| Crystal | Space group | System | Method | Remark | Result |
|---|---|---|---|---|---|
| the reaction MoCp2Cl2* → Mo(cyclo[CCHCHCHCH])CpCl2* + H* on Mo(110) precovered with 5.7 CH3 per nm² | - | 1.75 nm² cell | r2SCAN+rVV10//rev-vdW-DF2 | the same calculation in rev-vdW-DF2 missed its lab check on clean surfaces' barriers | energy of the transition state less that on the clean surface, both relative to the gas 1.73 eV |
| single Mn adatom on monolayer h-BN under 1.5% of biaxial tension | - | - | transition-state theory on PBEsol | the same calculation in r2SCAN+rVV10 missed its lab check on barriers; a barrier under about 0.01 eV isn't resolved; a closer site of lower spin may have been missed; the prefactor is assumed, and may be tenfold off; only a scale, as the barrier is under 3 kT | rate per path of hopping in the easiest direction (25 °C) 5.1e+12 s⁻¹; rate per path of hopping in the easiest direction (100 °C) 6.7e+12 s⁻¹; rate per path of hopping in the easiest direction (250 °C) 9.8e+12 s⁻¹; rate per path of hopping in the easiest direction (400 °C) 1.3e+13 s⁻¹ |
| polar o-Hf0.5Zr0.5O2 with 12.5% of the cations replaced by Ti | - | epitaxially strained to the (001) plane of the polar phase at +2% biaxial strain, in its own lowest-energy orientation, single Hf14Zr14Ti4O64 SQS | DFT (LDA) | not checked against measurements | energy relative to the polar Pca21 film -12.3 meV per formula unit |
| amorphous In-Ga-Zn oxide (In:Ga:Zn = 1:1:2) | - | O atom (bonded to 1 Ga and 3 Zn; 3.74 Å from the defect) at interstitial H (charge -1; as a hydroxyl; nearest metals Zn at 2.4 Å, Zn at 2.4 Å, Zn at 2.5 Å, Zn at 2.8 Å and In at 2.9 Å) | DFT-r2SCAN | such values missed their lab check; a learned potential made the glass; it may ionize in a larger cell; metals trap two of the electrons, and in HSE06 such forms are almost never as stable as charge +1; includes a lasting rearrangement of the glass | quadrupole coupling C_Q of ¹⁷O -1.97 MHz; field-gradient asymmetry η 0.71 |
| non-crystalline Ni60Al15O25 | - | melt-quenched, FM starting moments, ions held fixed, spin-resolved conductivities summed | LDA + Kubo-Greenwood on PBEsol geometries | the same calculation in PBEsol missed its lab check on glasses; spin mixing could raise it; its elements have begun to separate, so it may depend on the cell's size; a learned potential made the glass | residual resistivity 203 μΩ cm |
| α-quartz silicon(IV) oxide | P3221 | pair made of Al incorporated on the Si sublattice and Sn incorporated on the Si sublattice, charge +1, spin 1, about C1 symmetry, nucleus: Si with 4 O at 1.59 to 1.68 Å, 4.39 Å from the atom with the most spin | DD-PBE0 on HSE06 geometries | HSE06, which gave the structure, may spread the hole too far | net spin on the atom (in its Voronoi cell) -0.013 electrons |
| Ge(100)-(2×1):H with one H per dimer atom | - | etch step (*Ge)2(*GeH)GeH + NF2(g) → (*Ge)2(*GeH)Ge• + NHF2(g) (NF2• taking H), computational cell spanning 1.28 nm² in the surface plane | HSE06-D3(BJ)//r2SCAN+rVV10 | this method missed its lab check on barriers; semilocal DFT tends to lower or remove radicals' barriers | activation barrier (from the adsorbed state) 0.37 eV; transition-state energy (relative to the separated reactants) 0.25 eV; reverse barrier (from the adsorbed products) 0.64 eV; overall barrier (largest rise from any state to a later one, desorption included) 0.37 eV |
| gas-phase abstraction reaction of O atoms with W(CH3)6 to give W(CH2)(CH3)5 and OH | - | - | transition-state theory with Eckart tunneling on ωB97M-V//ωB97X-D3(BJ) (ωB97X-V for some structures) | not checked against measurements | log10 of the reaction probability per collision (100 °C, high-pressure limit) -2.8; log10 of the reaction probability per collision (200 °C, high-pressure limit) -2.8; log10 of the reaction probability per collision (300 °C, high-pressure limit) -2.8; log10 of the reaction probability per collision (400 °C, high-pressure limit) -2.7 |